* Rb3SrPu2O9 (space group Cm, monoclinic): DFT-HSE06 calculated E_gap 2.42 eV
* Ho3Os (space group Pnma, orthorhombic): DFT-r2SCAN Fermi-level density of states 0.63 per eV per atom
* Rb2LiDyBr6 (space group Fm-3m, cubic): r2SCAN+rVV10 shifted to the HSE06 gap (remark: 4f levels left out) n(0) 1.78, ε_inf 3.18, refractive index at a wavelength of 589 nm 1.82, Abbe coefficient 32, threshold energy for direct absorption of 1 per micrometer 5.52 eV, calculated onset–gap separation (E_onset − E_gap) 0.16 eV
* CaRu2As2 (space group I4/mmm): DFT-r2SCAN imaginary dielectric function ε2 (interband only) at 3 eV 10, imaginary dielectric function ε2 (interband only) at 5 eV 9.3